Formula & Symmetry & Case & Theory & Remark & Mean Fermi velocity ⟨v$_{F}$⟩ [10⁵ m/s] \\
\hline
NiCu & P$\bar{6}$m2 & pressure: 7.5 GPa & LDA (VWN) & - & 3.439 \\
GaAuO$_{2}$ & P3m1 & - & LDA & - & 1.296 \\
NiS$_{3}$ & Pmmm & - & PBE & doubtful & 6.333 \\
WTiN$_{2}$ & P$\bar{3}$m1 & pressure: 15 GPa & revPBE & doubtful & 4.108 \\